Computed values

1. tetragonal Ba<sub>2</sub>O<sub>6</sub>RuSr (#87), -1.5% biaxial strain in the (001) plane: PET-OMat-S (machine-learned potential) (remark: not the ground state) V/N 16 Å³ per atom
2. Mg2Sb2Se3SI2 (Cm): PBEsol static dielectric constant 32
3. Ta3NbRu4 (Imm2): PBEsol electronic density of states near the Fermi level (within about 0.4 eV) 0.867 states/eV per atom, G<sub>Hill</sub> 62.98 GPa, E<sub>VRH</sub> 175.2 GPa, largest normal-mode wavenumber at the simulation cell's Brillouin-zone center 236.3 cm^-1, energy of mixing ΔE<sub>mix</sub> (reference states: TaRu and NbRu, both in space group Cmmm) -0.093 meV per atom, Poisson's ratio (Voigt–Reuss–Hill average) 0.391
4. In2Ga2AlN5 (Imm2): PBEsol (remark: doubtful) static dielectric constant 12